DFT results

- tetragonal NbAu4 [I4/mmm]: DFT (r2SCAN) bulk modulus 162 GPa
- monoclinic Cd3(AsO4)2 [P21/c]: DFT (r2SCAN) bulk modulus 63 GPa
- triclinic TlCu3In6SiTe13 [P1]: r2SCAN+rVV10 bulk modulus 26 GPa
- tetragonal VWRu4CuGe [P4/mmm]: DFT (r2SCAN) bulk modulus 275 GPa
- hexagonal Co3Be4B2 [P-62m]: DFT (r2SCAN) bulk modulus 232 GPa
- cubic Na3SbSe3 [P213]: r2SCAN+rVV10 bulk modulus 24 GPa
- monoclinic Sc3Al8Ge [C2/m]: DFT (r2SCAN) bulk modulus 91 GPa
- orthorhombic CsPt9AgGeAs2 [Amm2]: DFT (r2SCAN) bulk modulus 92 GPa